First-principles data

Within GGA-PBEsol, hexagonal MgV<sub>2</sub>B<sub>6</sub> (30-34) [P6<sub>3</sub>/mmc, No. 194] is found to have a surface energy of 3.08 J/m2.
Within GGA-PBEsol, monoclinic MoCo (110) [P2<sub>1</sub>/m, No. 11] is found to have a surface energy of 3.08 J/m2.
Within r²SCAN, monoclinic Sn<sub>2</sub>Ge (101) [C2/m, No. 12] is found to have a surface energy of 0.89 J/m2.
orthorhombic Sc<sub>2</sub>ZrO (021) [Cmmm, No. 65] was studied in r²SCAN, where its surface energy equals 1.42 J/m2.
Within r²SCAN, tetragonal Fe<sub>5</sub>Co<sub>3</sub>Ni<sub>2</sub> (105) [P4/mmm, No. 123] is found to have a surface energy of 2.30 J/m2.
Within r²SCAN, rhombohedral CoFe<sub>2</sub>GeTe<sub>2</sub> (0001) [R3m, No. 160] is found to have a surface energy of 0.06 J/m2.
monoclinic Ca<sub>6</sub>Mg<sub>3</sub>Al (11-2) [P2<sub>1</sub>/m, No. 11] was studied in r²SCAN (remark: perhaps lowered by a distortion), where its surface energy equals 0.69 J/m2.
tetragonal Mn<sub>7</sub>Pd<sub>9</sub> (101) [I4/mmm, No. 139] was studied in r²SCAN, where its surface energy equals 1.82 J/m2.